* Hf4ZnC3Te (P21/m): DFT (r2SCAN) formation energy from the elements -0.9 eV/atom
* Cs3MoO5 (Ibam): r2SCAN+U formation energy from the elements -1.9 eV/atom
* LuTh2GeSi4 (Amm2): hybrid DFT (HSE06) formation energy from the elements -0.7 eV/atom
* SrBe4O5 (C2): DFT (r2SCAN) formation energy from the elements -3.0 eV/atom
* TbPtSn (P-62m): DFT (PBEsol) formation energy from the elements -1.1 eV/atom
* SrCa2(OH)F5 (P3m1): DFT (r2SCAN) formation energy from the elements -3.6 eV/atom
* BaCuScTe2S (Cmcm): HSE06+D3 formation energy from the elements -1.6 eV/atom
* CuSc23Se24S24 (P1): DFT (r2SCAN) formation energy from the elements -1.6 eV/atom
* Sc2ZrC2Bi2 (R3m): r2SCAN+D4 formation energy from the elements -0.7 eV/atom
* Li4(C2)(CN2) (P4/mmm): DFT (r2SCAN) formation energy from the elements -0.4 eV/atom
* Bi12MnO20 (I222): DFT (r2SCAN) formation energy from the elements -1.3 eV/atom
* CsLaTh2O6 (P63/mmc): hybrid DFT (HSE06) formation energy from the elements -3.4 eV/atom